Computed values

tetragonal SrZnAsF (No. 129)
functional: r2SCAN meta-GGA
average volume per atom: 19 Å^3/atom